Simulation summary

V4Ba3O13 [C2/c] | MS-B86bl (remark: doubtful: it includes the strain energy of another functional's geometry) | formation energy: -2.64 eV/atom
ZnCd4O5 [R3m] | hybrid DFT (HSE06) (remark: doubtful: it includes the strain energy of another functional's geometry) | formation energy: -1.08 eV/atom
Rb2P2MnS6 [P21/c] | GAM (remark: doubtful: it includes the strain energy of another functional's geometry) | formation energy: -0.79 eV/atom
LaScIn [P4/nmm] | r2SCAN+SOC | formation energy: -0.46 eV/atom
GaPtZr [P-62m] | hybrid DFT (HSE06) (remark: doubtful: it includes the strain energy of another functional's geometry) | formation energy: -1.15 eV/atom
Al5As3Sb2 [Imm2] | SCAN (remark: doubtful: it includes the strain energy of another functional's geometry) | formation energy: -0.42 eV/atom
Ga3Ba2Si [P-6m2] | DFT (r2SCAN) | formation energy: -0.56 eV/atom
CuTiHf [P4/mmm] | DFT (PBEsol) | formation energy: -0.12 eV/atom